First-principles data

Q: What does r²SCAN give for Mg6RuGa2 [No. 189]?
A: The number of electrons in occupied 4d states per Ru atom is 8.0, the occupied Ru 4d band centre relative to EF is -1.84 eV, the number of electrons in occupied 4s states per Ga atom is 1.6, the occupied Ga 4s band centre relative to EF is -6.00 eV, the number of electrons in occupied 4p states per Ga atom is 3.3 and the occupied Ga 4p band centre relative to EF is -2.59 eV.

Q: What does r2SCAN+rVV10 give for Cs2SeBr4Cl2 [No. 139]?
A: The centroid of the occupied Cl 3p PDOS (E_VBM = 0) is -1.80 eV.

Task: estimate the r²SCAN result for BaSrPd2In4 [Amm2].
Answer: number of electrons in occupied 5p states per In atom 2.3 and occupied In 5p band centre relative to EF -2.46 eV

Task: estimate the r2SCAN+rVV10 result for Rb2CeAu2Se4 [No. 12].
Answer: hole effective mass along b 0.38 m_e, mh at 3° to [100] 7.3 m_e and hole effective mass at 3° from the normal to the ab plane 41 m_e